Relaxed structures from a DFT study of K on Al's site in GaAlSb2 (P-4m2)

They can include metastable forms and reference structures, such as a clean host or a free molecule. Learned potentials proposed many of the starting structures, and made any amorphous part.

A periodic cell (23 Al, 24 Ga, 1 K and 48 Sb atoms, charge -1, atomic moments summing to 0.5 μB), relaxed in r2SCAN+rVV10:
96
Lattice="8.6766 0 -12.2576 4.3383 13.0149 -6.1288 8.6766 4.3383 12.2576" pbc="T T T"
Al 10.861 10.821 -15.333
Sb 15.215 13.065 -13.886
Sb 10.865 8.643 -13.796
Sb 10.893 12.99 -13.791
Ga 8.704 8.612 -12.268
Ga 13.129 12.936 -12.322
Ga 8.711 12.979 -12.291
Ga 12.995 8.675 -12.21
Sb 8.506 1.995 -10.987
Sb 13.017 6.455 -10.759
Sb 8.692 10.809 -10.765
Sb 17.331 15.077 -10.772
Sb 8.701 6.433 -10.73
Sb 12.997 10.852 -10.696
Al 6.527 6.478 -9.194
Al 10.878 6.658 -9.202
Al 6.529 10.809 -9.221
Al 15.182 10.811 -9.18
Al 10.829 10.961 -9.186
Al 15.186 15.163 -9.204
K 10.282 3.022 -8.741
Sb 6.554 4.279 -7.693
Sb 6.516 8.651 -7.656
Sb 6.539 12.966 -7.678
Sb 15.187 12.995 -7.654
Sb 15.178 8.648 -7.633
Sb 10.842 8.817 -7.641
Sb 10.823 13.096 -7.632
Sb 10.929 5.324 -6.914
Ga 4.376 4.276 -6.146
Ga 4.346 8.632 -6.125
Ga 8.67 8.706 -6.112
Ga 13.012 8.671 -6.105
Ga 13.009 13.025 -6.145
Ga 17.357 12.997 -6.132
Ga 8.672 13.098 -6.073
Ga 13.164 4.302 -6.022
Ga 8.608 4.426 -5.987
Sb 8.706 2.13 -4.651
Sb 4.363 2.127 -4.614
Sb 4.342 6.458 -4.62
Sb 4.358 10.797 -4.613
Sb 17.356 10.829 -4.608
Sb 8.665 10.871 -4.607
Sb 13 10.861 -4.616
Sb 13.014 15.17 -4.587
Sb 17.362 15.168 -4.606
Sb 13.087 6.536 -4.511
Sb 8.594 6.607 -4.48
Al 2.187 2.134 -3.071
Al 6.545 2.194 -3.095
Al 2.178 6.456 -3.071
Al 10.831 10.832 -3.066
Al 15.169 10.855 -3.095
Al 10.771 15.132 -3.148
Al 15.193 15.16 -3.066
Al 6.432 6.547 -2.97
Al 10.849 6.502 -3.045
Al 15.256 6.522 -2.994
Al 6.511 10.857 -3.033
Sb 15.133 4.256 -1.605
Sb 2.191 4.3 -1.521
Sb 6.509 4.337 -1.528
Sb 10.84 4.316 -1.526
Sb 6.473 8.712 -1.47
Sb 10.837 8.672 -1.506
Sb 15.173 8.723 -1.523
Sb 10.824 12.998 -1.528
Sb 15.193 12.995 -1.514
Ga 8.605 12.892 -0.056
Ga 4.368 4.201 0.028
Ga 8.669 4.307 0
Ga 13.016 4.318 -0.008
Ga 17.345 8.591 -0.033
Ga 8.664 8.656 0.021
Ga 13.011 8.664 0.01
Ga 12.998 12.99 -0.022
Sb 8.646 6.481 1.529
Sb 12.966 6.492 1.523
Sb 13.026 10.838 1.53
Sb 13.02 15.154 1.515
Sb 4.158 2.16 1.644
Sb 8.692 10.805 1.564
Al 15.189 6.432 2.971
Al 10.816 15.101 3.005
Al 6.477 6.481 3.074
Al 10.808 6.477 3.061
Al 10.865 10.805 3.083
Sb 6.532 4.284 4.572
Sb 10.857 4.316 4.604
Sb 10.862 8.639 4.615
Sb 10.854 12.98 4.611
Ga 12.981 17.19 5.983
Ga 8.68 4.304 6.117
Ga 8.683 8.647 6.134
Sb 8.694 6.479 7.651

A periodic cell (11 Al, 12 Ga, 1 K and 24 Sb atoms, charge -1, net moment 1 μB), relaxed in HSE06:
48
Lattice="-4.3383 -8.6766 -6.1288 4.3383 -8.6766 6.1288 -8.6766 4.3383 6.1288" pbc="T T T"
Al -6.433 -6.545 -3.208
K -2.028 -5.953 -2.142
Sb -6.484 -8.676 -1.581
Sb -6.498 -4.403 -1.608
Sb -2.141 -13.1 -1.535
Sb -2.139 -8.921 -1.518
Sb -2.164 -3.263 -0.822
Ga 0.013 -17.301 0.026
Ga 0.008 -13.158 0.023
Ga -4.306 -8.778 -0.049
Ga -0.015 -8.799 -0.017
Ga -8.64 -4.35 -0.044
Ga -4.452 -4.265 0.085
Sb -8.631 -6.561 1.449
Sb -4.356 -10.9 1.536
Sb 0.013 -10.94 1.518
Sb -4.3 -6.555 1.455
Sb 0.009 -6.55 1.451
Sb -8.802 -2.248 1.493
Sb 0.179 -15.236 1.61
Sb -4.407 -2.102 1.631
Sb 0.113 -2.08 1.632
Al -2.156 -10.878 3.043
Al -6.482 -6.561 3.012
Al -2.14 -6.526 3.012
Al -6.651 -2.186 3.012
Al -2.141 -2.173 3.043
Al -6.53 -10.896 3.057
Al -10.721 -6.623 3.076
Sb -2.149 -8.689 4.539
Sb -6.532 -4.378 4.543
Sb -6.514 -13.064 4.585
Sb -6.508 -8.717 4.571
Sb 2.189 -8.637 4.578
Sb -2.159 -4.361 4.551
Sb -6.546 -0.022 4.566
Ga -4.305 -8.815 6.083
Ga -0.003 -8.686 6.109
Ga -4.35 -4.393 6.058
Ga 0.004 -4.364 6.098
Ga -4.328 -0.045 6.051
Ga -8.574 0.106 6.252
Sb -4.316 -6.584 7.562
Sb -0.014 -6.523 7.636
Sb -4.33 -2.217 7.586
Al -6.473 -6.46 9.091
Al -6.498 -2.167 9.122
Al -2.192 -6.527 9.161

A periodic cell (11 Al, 12 Ga, 1 K and 24 Sb atoms, net moment 2 μB), relaxed in HSE06:
48
Lattice="-4.3383 -8.6766 -6.1288 4.3383 -8.6766 6.1288 -8.6766 4.3383 6.1288" pbc="T T T"
Al -6.456 -6.498 -3.229
K -2.032 -6.477 -1.956
Sb -2.146 -13.072 -1.563
Sb -6.524 -8.645 -1.63
Sb -6.544 -4.362 -1.628
Sb -2.188 -9.443 -1.103
Sb -2.187 -3.525 -1.067
Ga -0.012 -17.242 0.019
Ga 0.004 -13.133 0.012
Ga -4.474 -8.745 0.035
Ga -8.666 -4.264 -0.042
Ga -4.478 -4.278 0.02
Sb -8.626 -6.503 1.409
Sb -4.394 -10.914 1.55
Sb 0.011 -10.929 1.522
Sb -4.327 -6.507 1.467
Sb -0.007 -6.506 1.454
Sb -8.815 -2.173 1.517
Sb -4.354 -2.107 1.54
Sb 0.031 -2.076 1.542
Sb 0.175 -15.189 1.629
Al -10.773 -6.638 2.937
Al -6.607 -2.151 2.938
Al -2.173 -10.835 3.029
Al -6.513 -6.542 3.015
Al -2.16 -6.512 3.016
Al -2.155 -2.173 3.034
Al -6.57 -10.878 3.071
Sb -2.173 -8.667 4.543
Sb -6.507 -4.33 4.496
Sb -2.17 -4.345 4.54
Sb -6.531 -0.004 4.52
Sb -6.536 -13.031 4.596
Sb -6.524 -8.691 4.567
Sb 2.181 -8.601 4.564
Ga -4.345 -0.007 6.034
Ga -4.333 -8.758 6.087
Ga -0.007 -8.658 6.07
Ga -0.003 -4.353 6.075
Ga -4.351 -4.35 6.053
Ga -8.578 -4.416 6.152
Ga -8.583 0.093 6.175
Sb -4.312 -6.532 7.555
Sb -0.028 -6.504 7.611
Sb -4.342 -2.173 7.569
Al -6.466 -6.36 9.068
Al -6.498 -2.16 9.11
Al -2.193 -6.483 9.154

A periodic cell (11 Al, 12 Ga, 1 K and 24 Sb atoms), relaxed in HSE06:
48
Lattice="-4.3383 -8.6766 -6.1288 4.3383 -8.6766 6.1288 -8.6766 4.3383 6.1288" pbc="T T T"
Al -6.45 -6.5 -3.219
K -2.037 -6.48 -1.961
Sb -6.527 -8.656 -1.627
Sb -6.536 -4.357 -1.624
Sb -2.154 -13.071 -1.55
Sb -2.185 -9.401 -1.14
Sb -2.181 -3.572 -1.111
Ga -0.004 -17.256 0.021
Ga 0.01 -13.126 0.012
Ga -4.466 -8.741 0.025
Ga -8.665 -4.257 -0.045
Ga -4.468 -4.271 0.022
Sb -8.624 -6.495 1.404
Sb -0.018 -6.5 1.443
Sb 0.02 -10.929 1.535
Sb -4.32 -6.508 1.468
Sb -8.816 -2.176 1.527
Sb 0.172 -15.192 1.622
Sb -4.409 -10.902 1.559
Sb -4.379 -2.103 1.558
Sb 0.047 -2.085 1.556
Al -10.761 -6.62 2.936
Al -2.177 -10.836 3.025
Al -6.514 -6.54 3.011
Al -2.157 -6.508 3.017
Al -2.156 -2.172 3.025
Al -6.619 -2.145 2.958
Al -6.573 -10.881 3.084
Sb -2.178 -8.669 4.538
Sb -6.515 -4.336 4.497
Sb -2.168 -4.336 4.538
Sb -6.531 0.011 4.523
Sb -6.536 -13.046 4.593
Sb -6.516 -8.685 4.566
Sb 2.183 -8.608 4.573
Ga -4.352 -4.344 6.049
Ga -4.348 -0.004 6.039
Ga -4.33 -8.766 6.091
Ga -0.016 -8.664 6.076
Ga -0.011 -4.351 6.09
Ga -8.585 -4.424 6.154
Ga -8.584 0.102 6.172
Sb -4.312 -6.529 7.543
Sb -0.018 -6.512 7.619
Sb -4.336 -2.172 7.574
Al -2.196 -6.486 9.144
Al -6.457 -6.385 9.062
Al -6.503 -2.161 9.105

A periodic cell (11 Al, 12 Ga, 1 K and 24 Sb atoms), relaxed in DD-RSH-CAM:
48
Lattice="-4.3383 -8.6766 -6.1288 4.3383 -8.6766 6.1288 -8.6766 4.3383 6.1288" pbc="T T T"
Al -6.424 -6.504 -3.205
K -2.061 -6.208 -1.809
Sb -6.5 -8.652 -1.606
Sb -6.526 -4.374 -1.593
Sb -2.132 -13.196 -1.516
Sb -2.166 -9.193 -1.474
Sb -2.161 -3.299 -1.031
Ga -4.35 -8.755 -0.053
Ga -8.658 -4.278 0.005
Ga -4.45 -4.183 0.05
Ga -12.95 -4.226 0.077
Sb -8.594 -6.552 1.422
Sb -4.273 -6.504 1.42
Sb -0.018 -6.527 1.414
Sb -4.356 -10.878 1.54
Sb -0.03 -10.92 1.497
Sb -8.896 -2.207 1.603
Sb -4.4 -2.08 1.647
Sb 0.099 -2.065 1.622
Sb 0.252 -15.193 1.714
Al -10.708 -6.77 2.968
Al -6.458 -6.549 2.992
Al -2.141 -6.523 3.008
Al -6.663 -2.176 2.998
Al -2.135 -2.156 3.042
Al -6.533 -10.879 3.059
Al -2.17 -10.856 3.056
Sb -6.516 -4.365 4.513
Sb -2.144 -4.348 4.521
Sb -6.54 -0.014 4.546
Sb -6.503 -13.035 4.593
Sb -6.496 -8.699 4.562
Sb -2.165 -8.677 4.551
Sb 2.197 -8.718 4.666
Ga -4.33 -4.363 6.026
Ga -4.334 -0.043 6.04
Ga -4.32 -8.825 6.109
Ga -0.036 -8.664 6.139
Ga -8.676 -4.451 6.075
Ga -0.003 -4.345 6.097
Ga -8.638 -8.828 6.161
Ga -8.579 0.164 6.209
Sb -4.263 -6.55 7.526
Sb -4.33 -2.215 7.591
Sb -0.012 -6.49 7.657
Al -6.46 -6.452 8.943
Al -6.51 -2.257 9.092
Al -2.185 -6.502 9.178

A periodic cell (11 Al, 12 Ga, 1 K and 24 Sb atoms, charge -1, net moment 1 μB), relaxed in DD-RSH-CAM:
48
Lattice="-4.3383 -8.6766 -6.1288 4.3383 -8.6766 6.1288 -8.6766 4.3383 6.1288" pbc="T T T"
Al -6.426 -6.546 -3.216
K -2.03 -5.943 -2.12
Sb -6.485 -8.673 -1.591
Sb -6.498 -4.409 -1.617
Sb -2.139 -13.1 -1.537
Sb -2.139 -8.918 -1.533
Sb -2.164 -3.242 -0.812
Ga -4.306 -8.776 -0.054
Ga 0.01 -17.298 0.027
Ga 0.01 -13.166 0.03
Ga -0.015 -8.8 -0.02
Ga -8.64 -4.346 -0.043
Ga -4.451 -4.267 0.081
Sb -8.627 -6.561 1.45
Sb -4.356 -10.897 1.541
Sb 0.011 -10.942 1.522
Sb -4.299 -6.556 1.458
Sb 0.007 -6.551 1.451
Sb -8.824 -2.251 1.512
Sb 0.203 -15.241 1.631
Sb -4.411 -2.105 1.638
Sb 0.115 -2.077 1.639
Al -2.156 -10.878 3.045
Al -6.481 -6.561 3.011
Al -2.14 -6.526 3.011
Al -6.66 -2.187 3.009
Al -2.142 -2.172 3.038
Al -6.53 -10.895 3.059
Al -10.716 -6.626 3.072
Sb -2.148 -8.688 4.536
Sb -6.532 -4.377 4.535
Sb -2.159 -4.359 4.543
Sb -6.516 -13.065 4.581
Sb -6.509 -8.716 4.568
Sb 2.191 -8.633 4.564
Sb -6.548 -0.024 4.557
Ga -4.329 -0.048 6.048
Ga -4.305 -8.823 6.086
Ga 0.002 -8.691 6.108
Ga -4.349 -4.394 6.057
Ga 0.003 -4.364 6.099
Ga -8.573 0.108 6.252
Sb -4.317 -6.588 7.564
Sb -0.014 -6.526 7.643
Sb -4.328 -2.218 7.591
Al -6.473 -6.464 9.091
Al -6.5 -2.162 9.117
Al -2.194 -6.528 9.16

A periodic cell (11 Al, 12 Ga, 1 K and 24 Sb atoms, charge -2), relaxed in DD-RSH-CAM:
48
Lattice="-4.3383 -8.6766 -6.1288 4.3383 -8.6766 6.1288 -8.6766 4.3383 6.1288" pbc="T T T"
Al -6.448 -6.615 -3.233
K -1.932 -5.447 -2.657
Sb -6.455 -4.468 -1.669
Sb -2.146 -12.903 -1.556
Sb -6.488 -8.704 -1.566
Sb -2.128 -8.462 -1.583
Sb -2.178 -3.13 -0.645
Ga -4.26 -8.775 -0.067
Ga -8.602 -4.488 -0.141
Ga -0.034 -13.187 0.043
Ga -0.069 -8.789 0.006
Ga -4.404 -4.366 0.042
Ga -0.02 -0.026 -0.003
Ga 0.059 -4.285 0.115
Sb -8.725 -2.395 1.393
Sb 0.027 -10.951 1.533
Sb -4.356 -10.913 1.519
Sb -8.684 -6.594 1.486
Sb -4.341 -6.595 1.489
Sb 0.026 -6.557 1.497
Sb 0.141 -15.312 1.571
Sb -4.439 -2.18 1.627
Sb 0.128 -2.115 1.655
Al -6.53 -10.913 3.046
Al -2.158 -10.906 3.036
Al -6.517 -6.581 3.031
Al -2.156 -6.529 3.012
Al -6.66 -2.224 3.019
Al -2.163 -2.183 3.019
Al -10.741 -6.325 3.177
Sb -2.146 -8.703 4.526
Sb 2.18 -8.512 4.543
Sb -6.529 -13.1 4.553
Sb -6.543 -8.744 4.58
Sb -6.572 -4.403 4.565
Sb -2.185 -4.364 4.558
Sb -6.572 -0.054 4.56
Ga -4.311 -8.883 6.069
Ga 0.008 -8.745 6.108
Ga -4.38 -4.445 6.075
Ga 0.002 -4.386 6.091
Ga -4.35 -0.085 6.062
Sb -4.381 -6.65 7.588
Sb -0.034 -6.564 7.623
Sb -4.349 -2.252 7.605
Al -2.22 -6.566 9.139
Al -6.499 -6.373 9.198
Al -6.502 -2.021 9.161

A periodic cell (11 Al, 12 Ga, 1 K and 24 Sb atoms, net moment 2 μB), relaxed in DD-RSH-CAM:
48
Lattice="-4.3383 -8.6766 -6.1288 4.3383 -8.6766 6.1288 -8.6766 4.3383 6.1288" pbc="T T T"
Al -6.449 -6.498 -3.238
K -2.033 -6.475 -1.931
Sb -2.144 -13.071 -1.57
Sb -6.524 -8.642 -1.641
Sb -6.547 -4.364 -1.638
Sb -2.189 -9.451 -1.106
Sb -2.188 -3.513 -1.066
Ga -0.013 -17.236 0.025
Ga 0.004 -13.14 0.017
Ga -4.475 -8.742 0.03
Ga -8.667 -4.258 -0.041
Ga -4.481 -4.281 0.016
Sb -8.622 -6.501 1.409
Sb 0.008 -10.932 1.526
Sb -4.324 -6.508 1.472
Sb -0.01 -6.506 1.455
Sb -8.838 -2.173 1.537
Sb -4.353 -2.11 1.545
Sb 0.031 -2.075 1.546
Sb -4.396 -10.912 1.555
Sb 0.2 -15.189 1.652
Al -10.769 -6.637 2.932
Al -6.613 -2.151 2.932
Al -2.175 -10.834 3.028
Al -6.512 -6.542 3.014
Al -2.159 -6.511 3.016
Al -2.154 -2.174 3.033
Al -6.571 -10.878 3.074
Sb -2.174 -8.666 4.539
Sb -6.506 -4.327 4.486
Sb -2.169 -4.344 4.535
Sb -6.531 -0.007 4.511
Sb -6.539 -13.033 4.594
Sb -6.525 -8.69 4.563
Sb 2.184 -8.6 4.556
Ga -4.344 -0.007 6.032
Ga -4.335 -8.765 6.09
Ga -0.005 -8.66 6.07
Ga -8.577 -4.417 6.148
Ga -4.351 -4.35 6.051
Ga 0 -4.351 6.075
Ga -8.582 0.093 6.172
Sb -4.311 -6.534 7.557
Sb -0.028 -6.505 7.617
Sb -4.34 -2.174 7.574
Al -6.466 -6.361 9.063
Al -6.499 -2.159 9.105
Al -2.194 -6.483 9.154

A periodic cell (11 Al, 12 Ga, 1 K and 24 Sb atoms), relaxed in DD-RSH-CAM:
48
Lattice="-4.3383 -8.6766 -6.1288 4.3383 -8.6766 6.1288 -8.6766 4.3383 6.1288" pbc="T T T"
Al -6.442 -6.5 -3.236
K -2.047 -6.477 -1.919
Sb -6.52 -8.642 -1.634
Sb -6.534 -4.367 -1.633
Sb -2.15 -13.064 -1.548
Sb -2.188 -9.424 -1.158
Sb -2.181 -3.541 -1.122
Ga 0 -17.247 0.024
Ga 0.009 -13.138 0.021
Ga -4.459 -8.747 0.021
Ga -8.659 -4.253 -0.042
Ga -4.461 -4.258 0.014
Sb -8.613 -6.5 1.408
Sb -0.013 -6.503 1.442
Sb 0.005 -10.934 1.535
Sb -4.319 -6.503 1.461
Sb -8.846 -2.172 1.543
Sb -4.4 -10.905 1.567
Sb -4.367 -2.107 1.568
Sb 0.033 -2.079 1.556
Sb 0.206 -15.196 1.652
Al -10.764 -6.625 2.916
Al -6.624 -2.149 2.944
Al -2.177 -10.838 3.033
Al -6.504 -6.537 3.015
Al -2.157 -6.509 3.008
Al -2.154 -2.168 3.037
Al -6.574 -10.876 3.079
Sb -2.174 -8.664 4.534
Sb -6.52 -4.327 4.493
Sb -2.169 -4.343 4.533
Sb -6.538 -0.002 4.518
Sb -6.532 -13.039 4.589
Sb -6.523 -8.686 4.564
Sb 2.183 -8.628 4.577
Ga -4.355 -4.339 6.048
Ga -4.346 -0.006 6.032
Ga -4.33 -8.769 6.088
Ga -0.015 -8.669 6.082
Ga -8.597 -4.433 6.15
Ga -0.012 -4.347 6.089
Ga -8.594 0.11 6.17
Sb -4.302 -6.527 7.543
Sb -0.023 -6.509 7.623
Sb -4.348 -2.169 7.583
Al -6.459 -6.387 9.038
Al -6.509 -2.166 9.115
Al -2.194 -6.489 9.152

A periodic cell (11 Al, 12 Ga, 1 K and 24 Sb atoms), relaxed in HSE06:
48
Lattice="-4.3383 -8.6766 -6.1288 4.3383 -8.6766 6.1288 -8.6766 4.3383 6.1288" pbc="T T T"
Al -6.437 -6.503 -3.192
K -2.061 -6.215 -1.849
Sb -6.499 -8.658 -1.594
Sb -6.525 -4.365 -1.584
Sb -2.135 -13.19 -1.515
Sb -2.162 -9.19 -1.448
Sb -2.16 -3.318 -1.039
Ga -4.352 -8.759 -0.045
Ga -8.658 -4.29 0.003
Ga -12.946 -4.238 0.073
Ga -4.449 -4.18 0.053
Sb -8.602 -6.556 1.427
Sb -4.276 -6.504 1.418
Sb -0.016 -6.525 1.418
Sb -4.355 -10.883 1.534
Sb -0.025 -10.915 1.492
Sb -8.855 -2.203 1.571
Sb -4.396 -2.079 1.637
Sb 0.094 -2.074 1.616
Sb 0.211 -15.189 1.679
Al -10.717 -6.754 2.979
Al -6.462 -6.549 2.994
Al -2.143 -6.522 3.009
Al -6.648 -2.173 3.005
Al -2.136 -2.159 3.049
Al -6.532 -10.88 3.055
Al -2.168 -10.854 3.053
Sb -6.515 -4.366 4.522
Sb -2.147 -4.35 4.532
Sb -6.5 -13.034 4.595
Sb -6.494 -8.702 4.562
Sb -2.162 -8.677 4.554
Sb -6.537 -0.009 4.555
Sb 2.194 -8.73 4.682
Ga -4.331 -4.364 6.03
Ga -4.332 -0.04 6.045
Ga -4.318 -8.809 6.102
Ga -0.041 -8.661 6.142
Ga -8.67 -4.448 6.081
Ga -0.002 -4.347 6.096
Ga -8.64 -8.814 6.15
Ga -8.58 0.163 6.206
Sb -4.267 -6.545 7.528
Sb -0.013 -6.489 7.649
Sb -4.331 -2.214 7.585
Al -6.462 -6.457 8.947
Al -6.507 -2.259 9.099
Al -2.184 -6.501 9.178

A periodic cell (11 Al, 12 Ga, 1 K and 24 Sb atoms, charge -1, atomic moments summing to 0.5 μB), relaxed in HSE06:
48
Lattice="-4.3383 -8.6766 -6.1288 4.3383 -8.6766 6.1288 -8.6766 4.3383 6.1288" pbc="T T T"
Al -6.441 -6.55 -3.194
K -2.025 -5.99 -2.247
Sb -2.154 -13.094 -1.55
Sb -6.487 -8.679 -1.565
Sb -6.494 -4.396 -1.607
Sb -2.158 -8.926 -1.474
Sb -2.16 -3.338 -0.87
Ga 0.004 -17.311 0.019
Ga -0.005 -13.141 0.002
Ga -4.318 -8.779 -0.02
Ga -0.014 -8.794 -0.016
Ga -8.636 -4.356 -0.046
Ga -4.455 -4.273 0.093
Sb -4.363 -10.905 1.546
Sb 0.013 -10.934 1.514
Sb -8.642 -6.552 1.465
Sb -4.3 -6.55 1.475
Sb 0.008 -6.548 1.456
Sb -8.729 -2.238 1.461
Sb 0.128 -15.227 1.565
Sb -4.379 -2.106 1.616
Sb 0.101 -2.087 1.621
Al -2.156 -10.873 3.042
Al -6.487 -6.56 3.02
Al -2.134 -6.515 3.019
Al -6.612 -2.183 3.013
Al -6.527 -10.9 3.07
Al -10.743 -6.6 3.086
Al -2.134 -2.172 3.056
Sb -2.143 -8.682 4.535
Sb -6.529 -4.377 4.545
Sb -6.518 -13.067 4.593
Sb -6.504 -8.714 4.574
Sb 2.183 -8.65 4.575
Sb -2.157 -4.356 4.563
Sb -6.534 -0.014 4.568
Ga -4.296 -8.797 6.076
Ga -0.003 -8.682 6.106
Ga -4.35 -4.385 6.066
Ga 0.01 -4.366 6.106
Ga -4.329 -0.041 6.073
Ga -8.564 0.098 6.252
Sb -4.321 -6.574 7.568
Sb -0.015 -6.526 7.642
Sb -4.328 -2.217 7.602
Al -6.482 -6.446 9.089
Al -6.502 -2.176 9.134
Al -2.195 -6.523 9.165

A periodic cell (11 Al, 12 Ga, 1 K and 24 Sb atoms, charge -2), relaxed in HSE06:
48
Lattice="-4.3383 -8.6766 -6.1288 4.3383 -8.6766 6.1288 -8.6766 4.3383 6.1288" pbc="T T T"
Al -6.459 -6.611 -3.222
K -1.936 -5.483 -2.668
Sb -6.462 -4.464 -1.653
Sb -2.15 -12.917 -1.552
Sb -6.487 -8.707 -1.558
Sb -2.127 -8.504 -1.556
Sb -2.177 -3.161 -0.66
Ga -4.266 -8.769 -0.056
Ga -8.606 -4.479 -0.133
Ga -0.034 -13.169 0.034
Ga -0.057 -8.78 0.013
Ga -4.407 -4.358 0.045
Ga -0.017 -0.018 -0.006
Ga 0.059 -4.285 0.11
Sb -8.697 -2.378 1.377
Sb 0.106 -15.296 1.546
Sb -4.354 -10.912 1.514
Sb 0.026 -10.941 1.529
Sb -8.683 -6.589 1.481
Sb -4.341 -6.585 1.487
Sb 0.027 -6.548 1.5
Sb -4.427 -2.171 1.616
Sb 0.118 -2.114 1.638
Al -6.53 -10.917 3.042
Al -2.158 -10.909 3.037
Al -6.517 -6.583 3.031
Al -2.157 -6.534 3.015
Al -6.642 -2.224 3.018
Al -2.162 -2.186 3.027
Al -10.752 -6.344 3.167
Sb -2.147 -8.708 4.532
Sb -6.527 -13.102 4.556
Sb -6.541 -8.749 4.58
Sb 2.178 -8.527 4.555
Sb -6.566 -4.404 4.57
Sb -2.184 -4.369 4.564
Sb -6.566 -0.056 4.569
Ga -4.312 -8.868 6.066
Ga 0.003 -8.734 6.109
Ga -4.378 -4.437 6.076
Ga 0.001 -4.382 6.091
Ga -4.346 -0.079 6.064
Sb -4.378 -6.638 7.586
Sb -0.035 -6.556 7.617
Sb -4.351 -2.245 7.599
Al -2.217 -6.568 9.141
Al -6.5 -6.378 9.198
Al -6.502 -2.037 9.168

A periodic cell (11 Al, 12 Ga, 1 K and 24 Sb atoms, atomic moments summing to 1 μB), relaxed in HSE06:
48
Lattice="-4.3383 -8.6766 -6.1288 4.3383 -8.6766 6.1288 -8.6766 4.3383 6.1288" pbc="T T T"
Al -6.462 -6.498 -3.222
K -2.034 -6.477 -1.979
Sb -2.146 -13.072 -1.561
Sb -6.524 -8.649 -1.627
Sb -6.542 -4.36 -1.623
Sb -2.189 -9.435 -1.106
Sb -2.186 -3.535 -1.069
Ga -0.01 -17.246 0.018
Ga 0.006 -13.128 0.01
Ga -4.473 -8.744 0.036
Ga -8.668 -4.27 -0.042
Ga -4.476 -4.277 0.023
Sb -8.63 -6.505 1.414
Sb -4.392 -10.913 1.549
Sb 0.012 -10.927 1.523
Sb -4.326 -6.508 1.468
Sb -0.006 -6.507 1.454
Sb -8.799 -2.172 1.507
Sb -4.352 -2.105 1.538
Sb 0.032 -2.079 1.542
Sb 0.157 -15.187 1.621
Al -10.776 -6.638 2.942
Al -6.601 -2.151 2.943
Al -2.172 -10.836 3.03
Al -6.513 -6.542 3.015
Al -2.159 -6.512 3.015
Al -2.154 -2.174 3.034
Al -6.568 -10.879 3.067
Sb -2.171 -8.667 4.542
Sb -6.507 -4.332 4.5
Sb -2.17 -4.345 4.539
Sb -6.532 -0.003 4.524
Sb -6.536 -13.031 4.593
Sb -6.523 -8.693 4.563
Sb 2.183 -8.6 4.566
Ga -4.345 -0.006 6.037
Ga -4.332 -8.752 6.085
Ga -0.006 -8.656 6.071
Ga -4.349 -4.35 6.054
Ga -0.003 -4.353 6.075
Ga -8.581 -4.417 6.151
Ga -8.584 0.092 6.177
Sb -4.316 -6.529 7.56
Sb -0.028 -6.504 7.611
Sb -4.344 -2.174 7.569
Al -6.469 -6.36 9.074
Al -6.498 -2.159 9.112
Al -2.194 -6.484 9.154

A periodic cell (11 Al, 12 Ga, 1 K and 24 Sb atoms, atomic moments summing to 1.3 μB), relaxed in DD-RSH-CAM:
48
Lattice="-4.3383 -8.6766 -6.1288 4.3383 -8.6766 6.1288 -8.6766 4.3383 6.1288" pbc="T T T"
Al -6.474 -6.517 -3.199
K -2.046 -6.5 -2.249
Sb -2.162 -13.086 -1.58
Sb -6.531 -8.657 -1.594
Sb -6.52 -4.361 -1.617
Sb -2.233 -9.373 -1.129
Sb -2.213 -3.637 -1.121
Ga -8.659 -4.223 -0.027
Ga -4.498 -8.757 0.097
Ga -4.492 -4.273 0.091
Sb -8.628 -6.467 1.45
Sb 0.059 -15.235 1.542
Sb 0.016 -10.925 1.493
Sb -4.323 -6.511 1.511
Sb -0.001 -6.502 1.468
Sb -8.642 -2.122 1.476
Sb -4.38 -10.923 1.589
Sb -4.317 -2.082 1.554
Sb 0.053 -2.115 1.563
Al -2.142 -10.85 3.029
Al -10.768 -6.635 2.968
Al -6.513 -6.533 3.033
Al -2.141 -6.487 3.019
Al -6.527 -2.113 2.979
Al -6.554 -10.879 3.083
Al -2.127 -2.162 3.05
Sb -2.194 -8.658 4.501
Sb 2.174 -8.634 4.543
Sb -6.546 -4.319 4.488
Sb -2.17 -4.332 4.549
Sb -6.516 -13.035 4.584
Sb -6.511 -8.688 4.564
Sb -6.521 0.025 4.556
Ga -0.05 -8.665 6.029
Ga -4.397 -4.336 6.029
Ga -8.679 -12.992 6.122
Ga -8.68 -8.814 6.117
Ga -4.327 -8.69 6.107
Ga -8.646 -4.373 6.13
Ga 0.001 -4.35 6.109
Ga -4.344 0.005 6.108
Ga -8.622 0.071 6.177
Sb -4.318 -6.489 7.586
Sb -0.022 -6.526 7.613
Sb -4.331 -2.182 7.596
Al -6.488 -6.392 9.072
Al -6.489 -2.181 9.118
Al -2.172 -6.486 9.152

A periodic cell (12 Al, 12 Ga and 24 Sb atoms), relaxed in DD-RSH-CAM with forces of up to 0.18 eV/Å left:
48
Lattice="-4.3383 -8.6766 -6.1288 4.3383 -8.6766 6.1288 -8.6766 4.3383 6.1288" pbc="T T T"
Ga -4.333 -8.675 -6.113
Al -6.512 -6.521 -3.065
Al -2.146 -6.503 -3.025
Sb -2.125 -13.011 -1.489
Sb -6.509 -8.69 -1.536
Sb -2.162 -8.686 -1.516
Sb -6.511 -4.349 -1.547
Sb -2.137 -4.337 -1.496
Ga -8.729 -4.333 -0.071
Ga -4.343 -8.767 0.009
Ga 0.002 -8.675 0.013
Ga -4.342 -4.333 0.004
Ga 0.06 -13.014 0.087
Ga 0.044 -4.343 0.08
Sb -8.685 -6.493 1.509
Sb -4.344 -6.537 1.505
Sb -8.691 -2.177 1.512
Sb -4.347 -2.152 1.515
Sb 0.023 -15.197 1.576
Sb -4.345 -10.889 1.561
Sb 0.029 -10.831 1.574
Sb 0.022 -6.521 1.574
Sb 0.024 -2.159 1.571
Al -6.514 -6.514 3.037
Al -2.186 -6.496 3.048
Al -6.519 -2.153 3.04
Al -2.162 -10.861 3.066
Al -6.537 -10.837 3.057
Al -10.815 -6.514 3.095
Al -2.178 -2.166 3.054
Sb -6.55 -4.335 4.543
Sb -6.549 -13.02 4.551
Sb -6.513 -8.671 4.587
Sb -2.209 -8.675 4.551
Sb 2.18 -8.673 4.602
Sb -2.174 -4.335 4.577
Sb -6.514 0.003 4.591
Ga -4.394 -4.338 6.05
Ga -4.345 -8.671 6.128
Ga -0.051 -8.681 6.051
Ga 0.002 -4.353 6.13
Ga -4.34 0.001 6.13
Sb -4.347 -6.492 7.638
Sb -0.003 -6.538 7.645
Sb -4.353 -2.183 7.637
Al -6.475 -6.512 9.226
Al -2.179 -6.519 9.168
Al -6.48 -2.156 9.226
